Simulation summary

Ag2CuTi in P3m1 was studied in DFT-PBEsol, where its elastic constant C13 equals 88.92 GPa, its elastic constant C33 equals 206.9 GPa, its elastic constant C44 equals 31.59 GPa, its Drude plasma energy (mean over directions) equals 4.910 eV, its Drude plasma energy (in the basal plane) equals 5.622 eV and its Drude plasma energy (along c) equals 3.019 eV.
Cu₂MoRu in P4/mmm, tetragonal was studied in DFT-r2SCAN, where its elastic constant C13 equals 179.8 GPa, its elastic constant C33 equals 268.7 GPa, its elastic constant C44 equals 127.7 GPa, its Drude plasma energy (mean over directions) equals 5.998 eV, its Drude plasma energy (in the basal plane) equals 7.119 eV and its Drude plasma energy (along c) equals 2.564 eV.
InAl₂BN₄ in P4̄2m, tetragonal was studied in DFT-PBEsol, where its elastic constant C13 equals 155.0 GPa, its elastic constant C33 equals 307.6 GPa, its elastic constant C44 equals 155.8 GPa, its Poisson's ratio (Hill average) equals 0.264, its Vickers hardness (empirical estimate) equals 17.74 GPa and its longitudinal speed of sound in a polycrystal equals 8.746 km/s.
Within DFT-PBEsol, ordered Mg₀.₅Zn₀.₅O in P6̄m2, hexagonal is found to have an elastic constant C13 of 101.0 GPa, an elastic constant C33 of 223.0 GPa, an elastic constant C44 of 83.97 GPa, a Poisson's ratio (Hill average) of 0.339, a longitudinal speed of sound in a polycrystal of 6.862 km/s and a transverse speed of sound in a polycrystal of 3.385 km/s.
NbRuRhAl in P4mm, tetragonal was studied in DFT-PBEsol, where its elastic constant C13 equals 192.4 GPa, its elastic constant C33 equals 306.2 GPa, its elastic constant C44 equals 110.7 GPa, its Drude plasma energy (mean over directions) equals 4.862 eV, its Drude plasma energy (in the basal plane) equals 5.019 eV and its Drude plasma energy (along c) equals 4.532 eV.
ordered Ga₀.₅Al₀.₅P in P4̄m2, tetragonal was studied in DFT-PBEsol, where its elastic constant C13 equals 63.09 GPa, its elastic constant C33 equals 131.1 GPa, its elastic constant C44 equals 62.86 GPa, its Poisson's ratio (Hill average) equals 0.259, its Vickers hardness (empirical estimate) equals 7.426 GPa and its longitudinal speed of sound in a polycrystal equals 6.829 km/s.
Within DFT-PBEsol, B₄PAsSb₂ in I4̄2m, tetragonal is found to have an elastic constant C13 of 70.02 GPa, an elastic constant C33 of 244.3 GPa, an elastic constant C44 of 124.3 GPa, a Poisson's ratio (Hill average) of 0.170, a Vickers hardness (empirical estimate) of 16.10 GPa and a longitudinal speed of sound in a polycrystal of 7.046 km/s.
RuCoGa₂ in P4/mmm, tetragonal was studied in DFT-PBEsol, where its elastic constant C13 equals 164.0 GPa, its elastic constant C33 equals 323.2 GPa, its elastic constant C44 equals 115.1 GPa, its Poisson's ratio (Hill average) equals 0.300, its longitudinal speed of sound in a polycrystal equals 5.865 km/s and its transverse speed of sound in a polycrystal equals 3.133 km/s.
BeZnS₂ in P6₃mc, hexagonal was studied in DFT-PBEsol, where its elastic constant C13 equals 46.14 GPa, its elastic constant C33 equals 188.1 GPa, its elastic constant C44 equals 38.92 GPa, its Poisson's ratio (Hill average) equals 0.277, its longitudinal speed of sound in a polycrystal equals 6.498 km/s and its transverse speed of sound in a polycrystal equals 3.607 km/s.
AlB2-type YB₂ was studied in DFT-PBEsol, where its elastic constant C13 equals 87.31 GPa, its elastic constant C33 equals 349.6 GPa, its elastic constant C44 equals 172.2 GPa, its Drude plasma energy (mean over directions) equals 5.272 eV, its Drude plasma energy (in the basal plane) equals 5.488 eV and its Drude plasma energy (along c) equals 4.812 eV.
potarite (PdHg) was studied in DFT-PBEsol, where its elastic constant C13 equals 136.8 GPa, its elastic constant C33 equals 168.7 GPa, its elastic constant C44 equals 62.42 GPa, its Poisson's ratio (Hill average) equals 0.381, its longitudinal speed of sound in a polycrystal equals 3.631 km/s and its transverse speed of sound in a polycrystal equals 1.592 km/s.
Within DFT-PBEsol, Al₃AsSb₂ in P3m1, trigonal is found to have an elastic constant C13 of 31.96 GPa, an elastic constant C33 of 113.8 GPa, an elastic constant C44 of 27.50 GPa, a Poisson's ratio (Hill average) of 0.273, a Vickers hardness (empirical estimate) of 4.706 GPa and a longitudinal speed of sound in a polycrystal of 4.947 km/s.